Calculated properties

[r²SCAN] C at the Σ27 (115)[1-10] symmetric tilt grain boundary in fcc Cu, most stable interstitial site, one solute atom per 1.00 nm² (remark: this method missed its lab check): solute trapping energy relative to an interstitial site in bulk Cu, negative if trapped = -0.55 eV